First-principles data

At the r2SCAN level, BaCuBiS3 in P21/m shows a mean distance between the copper site and the 6 closest atoms of 2.504 Å.